formula & case & method & shortest bond length from Co to the ligand's phosphoryl O [Å] & longest bond length from Co to the ligand's phosphoryl O [Å] & shortest cobalt–water bond length [angstrom] & length of the longest cobalt–water bond [angstrom] \\
\hline
[Co(H₂PO₄)₂(H₂O)₄] dissolved in water & octahedral, quartet, ligand bound by 2 phosphoryl O, protonated at phosphoryl O ×4; ligand, in any protonation state: phosphate & B3LYP-D4/C-PCM with no outer waters & 2.093 & 2.113 & 2.130 & 2.158 \\